First-principles data

When a surface Ru atom (bonded to 6 Al and 4 Ru, and to O of the adsorbate; 0.1 Å above the adsorbate-free surface's top heavy atom) beside intact adsorbed SOCl2 on pristine RuAl (110) facet (adsorbate coverage of 1.00 per nm²) is calculated with PBEsol ΔSCF on r²SCAN+rVV10 geometries (remark: its lab check passed, but had no case like this; partly dissociated, with a bond stretched by over 18%; at best metastable, as a reacted form is lower), the Ru 3d5/2 relative binding energy (substrate line set to zero) is 0.21 eV.